First-principles data

1. corundum-type indium(III) oxide (space group R-3c, #167), sulfur incorporated on the oxygen sublattice: r2SCAN with HSE06 band edges (remark: further charges may be stable) transition level ε(4+/2+) measured down from the CBM 1.66 eV, transition level ε(2+/0) measured from the VBM 1.31 eV, transition level ε(2+/0) measured down from the CBM 1.43 eV
2. SiC (space group P3m1), interstitial Li: r2SCAN with HSE06 band edges donor ionization energy (+/0) 0.05 eV